DFT results

RPBE//rev-vdW-DF2 run on MoOCl₄* → MoOCl₃* + Cl* on Mo(110) precovered with 3.6 C₂H₅/nm², 1.12 nm² surface supercell (remark: the layer rearranges into a higher form than its reference, and a lower one may exist; the top lies below the separated reactants or products) finished: apparent activation energy relative to the gas-phase reactant = -2.86 eV
rev-vdW-DF2 run on reaction Ru(PhEt)(chd)* → Ru(cyclo[CH2CHCHCHCHCH])(PhEt)* + H* on Ru(0001) precovered with 1.3 PhEt per nm², 1.59 nm² cell, PhEt: ethylbenzene, chd: 1,3-cyclohexadiene (remark: this method missed its lab check on clean surfaces' barriers; any barrier to entering the layer is left out) finished: apparent activation energy relative to the gas-phase reactant = -0.54 eV
rev-vdW-DF2 run on reaction Al(CH2CHCH2)(N(CH3)2)2* → Al(N(CH3)2)2* + CH2CHCH2* on Al/Co-terminated CoAl(110) (remark: this method missed its lab check) finished: apparent activation energy relative to the gas-phase reactant = -2.89 eV
r2SCAN+rVV10//rev-vdW-DF2 run on reaction Rh(acac)3* → Rh(CH3C(O)CHC(CH2)O)(acac)2* + H* on Rh(111) precovered with 1.3 acac per nm², 1.57 nm² cell, acac: acetylacetonate (remark: the same calculation in rev-vdW-DF2 missed its lab check on clean surfaces' barriers; any barrier to entering the layer is left out; the slab's lower magnetic state isn't used) finished: apparent activation energy relative to the gas-phase reactant = -2.26 eV
RPBE//rev-vdW-DF2 run on *SiF₃CH₃ → *SiF₂CH₃ + *F on t-MoSi₂(112) (tetragonal phase, Si-terminated) finished: apparent activation energy relative to the gas-phase reactant = 1.42 eV
optB88-vdW//rev-vdW-DF2 run on HCHO* → HCO* + H* on Ir(111) precovered with 3.9 CH/nm², 1.03 nm² surface supercell (remark: the same calculation in rev-vdW-DF2 missed its lab check on clean surfaces' barriers; any barrier to entering the layer is left out; the saddle is mainly another motion than the bond's breaking) finished: apparent activation energy relative to the gas-phase reactant = -0.66 eV
RPBE//rev-vdW-DF2 run on elementary step SiI₃N(C(CH₃)(NCH₃))(CH₃)* → SiI₃* + Me-amd* on the silicon-terminated (111) surface of CoSi₂, Me-amd: N,N'-dimethylacetamidinate (remark: only an estimate, as no saddle converged) finished: apparent activation energy relative to the gas-phase reactant = 1.74 eV
RPBE//rev-vdW-DF2 run on the reaction Ti(N(CH3)2)4* → Ti(CH3NCH2)(N(CH3)2)3* + H* on Si-terminated C54-TiSi2(111) precovered with 8.8 Si per nm², 1.82 nm² cell (remark: the barrier may be far too high, as the path may not begin at the reactant's lowest pose; the search may have missed a lower arrangement of the layer) finished: apparent activation energy relative to the gas-phase reactant = 1.21 eV
RPBE//rev-vdW-DF2 run on formation of 2 CH₃* from adsorbed C₂H₆ on the Si-terminated (011) facet of IrSi (axis lengths c > a > b) finished: apparent activation energy relative to the gas-phase reactant = 2.26 eV
RPBE//rev-vdW-DF2 run on decomposition of adsorbed AlCl₃ to adsorbed AlCl₂ and adsorbed Cl on aluminum-terminated θ-CuAl₂(001) with 21.9 preadsorbed copper atoms per square nanometer, 1.46 nm² surface supercell (remark: the layer has a lower arrangement that the search missed; the barrier may be too high, as the path starts above the reactants' lowest state; the saddle has no imaginary mode on a rigid slab; the surface itself rearranges; counts from the reactant's rearranged layer; the top may be too high, as its layer is in a higher form than the reactant's; the layer is metastable; the saddle is mainly another motion than the bond's breaking) finished: apparent activation energy relative to the gas-phase reactant = -0.05 eV, E_TS(covered) − E_TS(clean), both relative to the gas phase = 0.82 eV
RPBE//rev-vdW-DF2 run on SiF₃CH₃(ads) → SiF₂CH₃(ads) + F(ads) on Si-terminated RhSi(011) (MnP type, axes b < a < c) finished: apparent activation energy relative to the gas-phase reactant = 1.22 eV
RPBE//rev-vdW-DF2 run on reaction Ru(dmbd)(CO)3* → Ru(CH3C(CH)C(CH2)CH3)(CO)3* + H* on Ru/Si-terminated CsCl-type RuSi(110), dmbd: 2,3-dimethylbutadiene (remark: the barrier may be too low, as DFT didn't follow the whole path) finished: apparent activation energy relative to the gas-phase reactant = 1.87 eV
rev-vdW-DF2 run on SiH₂Cl₂* dissociation to SiHCl₂* and H* on the Co/Si-terminated CoSi(100) surface at a preadsorbed Cl coverage of 8.5 nm⁻², 1.17 nm² surface supercell (remark: this method missed its lab check on clean surfaces' barriers; the surface itself rearranges; getting through the layer probably has a higher barrier; the top lies below the separated reactants or products) finished: apparent activation energy relative to the gas-phase reactant = 0.54 eV